First-principles data

Zr5TaZn4(110) surface (space group P4/mmm), 4.7 Å thick by DFT (PBEsol) (remark: doubtful) => density of states within about 0.2 eV of the Fermi level 1.273 states/eV per atom
BaMnCoP2(100) surface (space group I-4m2), 7.6 Å thick by optB88-vdW => density of states within about 0.2 eV of the Fermi level 0.618 states/eV per atom, spin polarisation near the Fermi level -31.16 %, largest spin moment on one atom 3.225 μB
Mg8Rh2Au(001) surface (space group C2/m), 18.5 Å thick by r2SCAN+SOC => density of states within about 0.2 eV of the Fermi level 0.410 states/eV per atom
CsCl-type CaPd (space group Pm-3m), (110) surface, 9.8 Å film by r2SCAN meta-GGA => density of states within about 0.2 eV of the Fermi level 0.392 states/eV per atom